Relaxed structures from a DFT study of these cases:
- Nb in place of one Si atom in the top plane of the Si-terminated TaSi2(10-12) surface
- Nb in place of one Si atom 0.4 Å below the Si-terminated TaSi2(10-12) surface
- Nb in place of one Si atom 1.9 Å below the Si-terminated TaSi2(10-12) surface
- Nb in place of one Si atom 4.2 Å below the Si-terminated TaSi2(10-12) surface

They can include metastable forms, forms that only their symmetry keeps from distorting, and reference structures, such as a clean host or a free molecule. Many lattices were held, and may come from another functional. Learned potentials proposed many of the starting structures, and made any amorphous part.

A slab (1 Nb, 51 Si and 24 Ta atoms), relaxed in rev-vdW-DF2 with the first 24 atoms held:
76
Lattice="9.6002 0 0 0 10.607 0 0 0 23.9" pbc="T T F"
Si 1.147 6.573 5.538
Si 5.947 6.573 5.538
Si 3.547 10.157 5.5
Si 8.347 10.157 5.5
Si 2.4 2.47 5.988
Si 7.2 2.47 5.988
Si 3.654 5.536 6.361
Si 8.454 5.536 6.361
Ta 1.2 9.047 6.38
Ta 6 9.047 6.38
Ta 0 1.433 6.81
Ta 4.8 1.433 6.81
Ta 1.2 4.425 7.24
Ta 6 4.425 7.24
Si 3.654 7.937 7.259
Si 8.454 7.937 7.259
Si 2.4 0.395 7.632
Si 7.2 0.395 7.632
Si 3.547 3.315 8.12
Si 8.347 3.315 8.12
Si 1.147 6.899 8.082
Si 5.947 6.899 8.082
Si 0 9.819 8.569
Si 4.8 9.819 8.569
Si 1.256 2.259 8.923
Si 6.055 2.263 8.927
Ta 3.587 5.786 8.979
Ta 8.386 5.788 8.979
Ta 2.391 8.767 9.412
Ta 7.189 8.77 9.414
Ta 3.596 1.159 9.824
Ta 8.397 1.16 9.845
Si 1.245 4.666 9.827
Si 6.041 4.672 9.825
Si 4.787 7.75 10.216
Si 9.59 7.753 10.215
Si 1.133 0.04 10.728
Si 5.931 0.046 10.73
Si 3.557 3.649 10.691
Si 8.352 3.656 10.68
Si 2.379 6.573 11.157
Si 7.175 6.58 11.152
Ta 1.228 2.523 11.533
Ta 6.009 2.533 11.549
Si 3.64 9.627 11.56
Si 8.443 9.636 11.57
Ta 4.799 5.57 11.974
Ta 9.597 5.581 11.963
Si 3.664 1.413 12.419
Ta 1.166 8.515 12.422
Ta 5.962 8.507 12.419
Si 8.47 1.436 12.453
Si 2.372 4.539 12.77
Si 7.173 4.51 12.764
Si 3.499 7.391 13.296
Si 8.34 7.432 13.281
Si 1.175 0.353 13.403
Si 5.981 0.357 13.363
Si 0.002 3.372 13.649
Si 4.819 3.275 13.792
Ta 3.574 9.859 14.135
Ta 8.384 9.901 14.158
Si 5.954 6.421 14.329
Si 1.163 6.263 14.419
Ta 7.205 2.339 14.501
Ta 2.393 2.361 14.456
Ta 3.557 5.198 14.926
Ta 8.354 5.241 14.901
Si 1.216 8.787 15.044
Si 5.994 8.893 15.062
Si 4.863 1.275 15.344
Si 0.01 1.296 15.466
Si 5.936 4.342 15.736
Si 3.894 7.64 15.696
Si 8.579 7.68 15.692
Nb 0.782 3.738 16.022

A slab (1 Nb, 51 Si and 24 Ta atoms), relaxed in rev-vdW-DF2 with the first 24 atoms held:
76
Lattice="9.6002 0 0 0 10.607 0 0 0 23.9" pbc="T T F"
Si 1.147 6.573 5.538
Si 5.947 6.573 5.538
Si 3.547 10.157 5.5
Si 8.347 10.157 5.5
Si 2.4 2.47 5.988
Si 7.2 2.47 5.988
Si 3.654 5.536 6.361
Si 8.454 5.536 6.361
Ta 1.2 9.047 6.38
Ta 6 9.047 6.38
Ta 0 1.433 6.81
Ta 4.8 1.433 6.81
Ta 1.2 4.425 7.24
Ta 6 4.425 7.24
Si 3.654 7.937 7.259
Si 8.454 7.937 7.259
Si 2.4 0.395 7.632
Si 7.2 0.395 7.632
Si 3.547 3.315 8.12
Si 8.347 3.315 8.12
Si 1.147 6.899 8.082
Si 5.947 6.899 8.082
Si 0 9.819 8.569
Si 4.8 9.819 8.569
Si 1.254 2.268 8.929
Si 6.049 2.268 8.928
Ta 3.591 5.789 8.978
Ta 8.387 5.791 8.981
Ta 2.391 8.769 9.414
Ta 7.193 8.769 9.41
Ta 3.595 1.162 9.821
Ta 8.396 1.161 9.821
Si 1.244 4.677 9.825
Si 6.043 4.676 9.829
Si 9.597 7.748 10.235
Si 4.794 7.753 10.221
Si 1.134 0.054 10.714
Si 5.938 0.052 10.719
Si 8.351 3.648 10.693
Si 3.547 3.656 10.696
Si 2.374 6.582 11.158
Si 7.184 6.572 11.167
Ta 6.002 2.546 11.549
Si 3.653 9.634 11.55
Ta 1.198 2.537 11.551
Si 8.455 9.639 11.557
Ta 0.001 5.562 11.962
Ta 4.803 5.556 11.991
Si 3.669 1.42 12.403
Si 8.446 1.446 12.411
Ta 1.188 8.531 12.445
Ta 5.979 8.517 12.414
Si 2.365 4.521 12.791
Si 7.198 4.506 12.793
Si 1.118 0.392 13.301
Si 5.927 0.363 13.337
Si 3.515 7.426 13.291
Si 8.331 7.411 13.303
Si 4.809 3.273 13.812
Si 0 3.173 13.858
Ta 3.542 9.896 14.132
Ta 8.347 9.939 14.136
Si 1.188 6.378 14.28
Si 6.003 6.427 14.302
Ta 2.417 2.3 14.449
Ta 7.198 2.281 14.485
Ta 8.429 5.208 14.927
Ta 3.609 5.254 14.921
Si 5.992 8.918 15.055
Si 1.155 9.149 15.177
Si 4.86 1.279 15.36
Nb 0.245 1.097 15.649
Si 1.207 4.294 15.73
Si 5.984 4.346 15.714
Si 3.885 7.691 15.688
Si 8.846 7.661 15.682

A slab (1 Nb, 51 Si and 24 Ta atoms), relaxed in rev-vdW-DF2 with the first 24 atoms held:
76
Lattice="9.6002 0 0 0 10.607 0 0 0 23.9" pbc="T T F"
Si 1.147 6.573 5.538
Si 5.947 6.573 5.538
Si 3.547 10.157 5.5
Si 8.347 10.157 5.5
Si 2.4 2.47 5.988
Si 7.2 2.47 5.988
Si 3.654 5.536 6.361
Si 8.454 5.536 6.361
Ta 1.2 9.047 6.38
Ta 6 9.047 6.38
Ta 0 1.433 6.81
Ta 4.8 1.433 6.81
Ta 1.2 4.425 7.24
Ta 6 4.425 7.24
Si 3.654 7.937 7.259
Si 8.454 7.937 7.259
Si 2.4 0.395 7.632
Si 7.2 0.395 7.632
Si 3.547 3.315 8.12
Si 8.347 3.315 8.12
Si 1.147 6.899 8.082
Si 5.947 6.899 8.082
Si 0 9.819 8.569
Si 4.8 9.819 8.569
Si 1.261 2.262 8.926
Si 6.055 2.27 8.92
Ta 3.591 5.791 8.978
Ta 8.388 5.789 8.981
Ta 2.392 8.766 9.42
Ta 7.197 8.767 9.419
Ta 3.604 1.163 9.826
Ta 8.402 1.162 9.805
Si 1.241 4.679 9.832
Si 6.038 4.681 9.826
Si 0.003 7.741 10.229
Si 4.796 7.751 10.222
Si 1.138 0.06 10.691
Si 5.932 0.051 10.702
Si 8.366 3.642 10.693
Si 3.525 3.659 10.709
Si 2.384 6.564 11.174
Si 7.188 6.564 11.174
Ta 1.19 2.527 11.525
Ta 5.977 2.554 11.529
Si 3.664 9.642 11.546
Si 8.463 9.636 11.569
Ta 0 5.557 11.991
Ta 4.803 5.551 11.997
Si 8.317 1.421 12.341
Si 3.685 1.453 12.434
Ta 1.198 8.547 12.432
Ta 5.993 8.517 12.412
Si 7.274 4.46 12.802
Si 2.29 4.479 12.868
Si 5.948 0.339 13.309
Si 1.238 0.416 13.269
Si 3.544 7.431 13.287
Si 8.345 7.437 13.312
Si 4.826 3.348 13.764
Nb 0.035 2.728 14.103
Ta 3.567 9.896 14.128
Ta 8.415 9.954 14.151
Si 1.192 6.417 14.267
Si 6.035 6.447 14.302
Ta 7.094 2.31 14.481
Ta 2.587 2.294 14.626
Ta 8.457 5.224 14.93
Ta 3.645 5.303 14.921
Si 1.228 8.894 15.098
Si 6.041 8.975 15.068
Si 4.922 1.222 15.382
Si 0.68 0.67 15.653
Si 1.296 4.4 15.703
Si 5.984 4.398 15.717
Si 3.98 7.724 15.694
Si 8.798 7.654 15.735

A slab (1 Nb, 51 Si and 24 Ta atoms), relaxed in rev-vdW-DF2 with the first 24 atoms held:
76
Lattice="9.6002 0 0 0 10.607 0 0 0 23.9" pbc="T T F"
Si 1.147 6.573 5.538
Si 5.947 6.573 5.538
Si 3.547 10.157 5.5
Si 8.347 10.157 5.5
Si 2.4 2.47 5.988
Si 7.2 2.47 5.988
Si 3.654 5.536 6.361
Si 8.454 5.536 6.361
Ta 1.2 9.047 6.38
Ta 6 9.047 6.38
Ta 0 1.433 6.81
Ta 4.8 1.433 6.81
Ta 1.2 4.425 7.24
Ta 6 4.425 7.24
Si 3.654 7.937 7.259
Si 8.454 7.937 7.259
Si 2.4 0.395 7.632
Si 7.2 0.395 7.632
Si 3.547 3.315 8.12
Si 8.347 3.315 8.12
Si 1.147 6.899 8.082
Si 5.947 6.899 8.082
Si 0 9.819 8.569
Si 4.8 9.819 8.569
Si 1.251 2.259 8.896
Si 6.057 2.268 8.938
Ta 3.597 5.786 8.983
Ta 8.391 5.78 8.985
Ta 2.39 8.771 9.412
Ta 7.186 8.775 9.412
Ta 3.588 1.166 9.834
Ta 8.395 1.158 9.819
Si 1.257 4.666 9.826
Si 6.047 4.677 9.835
Si 4.787 7.761 10.214
Si 9.586 7.758 10.21
Si 1.119 0.027 10.727
Si 5.925 0.063 10.721
Si 8.379 3.631 10.75
Si 3.562 3.656 10.698
Si 2.397 6.58 11.159
Si 7.171 6.576 11.16
Ta 1.259 2.485 11.484
Ta 5.992 2.556 11.561
Si 3.644 9.648 11.552
Si 8.443 9.64 11.565
Ta 0 5.651 11.941
Ta 4.806 5.568 11.984
Si 8.44 1.431 12.414
Ta 1.169 8.518 12.424
Ta 5.965 8.519 12.406
Si 3.653 1.458 12.461
Si 2.363 4.521 12.789
Si 7.197 4.536 12.858
Si 3.52 7.424 13.289
Si 8.291 7.423 13.329
Si 1.171 0.392 13.38
Si 5.962 0.35 13.352
Nb 0.003 3.475 13.699
Si 4.793 3.32 13.802
Ta 3.563 9.88 14.128
Ta 8.363 9.893 14.142
Si 1.159 6.413 14.332
Si 5.971 6.438 14.334
Ta 7.186 2.297 14.505
Ta 2.406 2.361 14.583
Ta 3.582 5.279 14.95
Ta 8.354 5.334 15.099
Si 1.223 8.948 15.05
Si 5.998 8.92 15.052
Si 0.012 1.325 15.338
Si 4.803 1.296 15.339
Si 5.923 4.361 15.749
Si 3.932 7.708 15.7
Si 8.73 7.785 15.731
Si 1.213 4.457 15.874

A slab (1 Nb, 51 Si and 24 Ta atoms), relaxed in rev-vdW-DF2 with the first 24 atoms held:
76
Lattice="9.6002 0 0 0 10.607 0 0 0 23.9" pbc="T T F"
Si 1.147 6.573 5.538
Si 5.947 6.573 5.538
Si 3.547 10.157 5.5
Si 8.347 10.157 5.5
Si 2.4 2.47 5.988
Si 7.2 2.47 5.988
Si 3.654 5.536 6.361
Si 8.454 5.536 6.361
Ta 1.2 9.047 6.38
Ta 6 9.047 6.38
Ta 0 1.433 6.81
Ta 4.8 1.433 6.81
Ta 1.2 4.425 7.24
Ta 6 4.425 7.24
Si 3.654 7.937 7.259
Si 8.454 7.937 7.259
Si 2.4 0.395 7.632
Si 7.2 0.395 7.632
Si 3.547 3.315 8.12
Si 8.347 3.315 8.12
Si 1.147 6.899 8.082
Si 5.947 6.899 8.082
Si 0 9.819 8.569
Si 4.8 9.819 8.569
Si 1.253 2.267 8.938
Si 6.047 2.267 8.941
Ta 3.586 5.79 8.977
Ta 8.384 5.782 8.968
Ta 7.168 8.765 9.328
Ta 2.384 8.79 9.409
Ta 3.597 1.164 9.835
Si 1.235 4.674 9.832
Si 6.04 4.685 9.831
Ta 8.381 1.196 9.852
Si 4.775 7.761 10.212
Si 9.591 7.767 10.205
Si 5.943 0.042 10.728
Si 1.087 0.06 10.743
Si 3.553 3.665 10.704
Si 8.344 3.677 10.718
Si 2.373 6.57 11.141
Si 7.2 6.64 11.144
Ta 1.214 2.56 11.563
Ta 6.005 2.561 11.564
Si 3.621 9.663 11.553
Nb 8.272 9.568 11.717
Ta 4.804 5.587 11.982
Ta 9.594 5.585 11.988
Si 3.675 1.447 12.446
Ta 1.186 8.497 12.428
Si 8.448 1.501 12.49
Ta 5.87 8.493 12.482
Si 2.382 4.534 12.794
Si 7.171 4.538 12.808
Si 3.476 7.415 13.309
Si 1.147 0.349 13.404
Si 6.03 0.372 13.402
Si 8.303 7.457 13.364
Si 0.001 3.321 13.812
Si 4.797 3.305 13.816
Ta 3.575 9.902 14.132
Si 1.183 6.453 14.327
Si 5.974 6.454 14.351
Ta 8.383 9.938 14.385
Ta 2.397 2.344 14.488
Ta 7.181 2.382 14.544
Ta 3.586 5.273 14.934
Ta 8.398 5.292 14.932
Si 1.245 8.917 15.1
Si 5.97 8.932 15.143
Si 4.848 1.306 15.353
Si 0.07 1.36 15.381
Si 1.185 4.383 15.717
Si 5.954 4.39 15.735
Si 3.925 7.706 15.711
Si 8.737 7.698 15.766
